Calculated properties

When a substitutional Ag impurity at the O site in iridium dioxide in P4₂/mnm is calculated with r2SCAN meta-GGA (remark: not checked against measurements), the dissolution energy of Ag with bulk Ag and O₂ as reference states is 6.84 eV.

We ran r2SCAN meta-GGA on interstitial Ge in a-C:H (36 at.% H) (in charge state +1, E_F = (E_VBM + E_CBM)/2, averaged over the most favourable site per cell) (remark: not checked against measurements; the glass is a bond-switching model; charge or spin leaves the guest in some cells; the glass settled further in some cells) and found that its solution energy relative to bulk Ge is 3.50 eV and its E_sol (ref. free Ge atom) is -0.38 eV.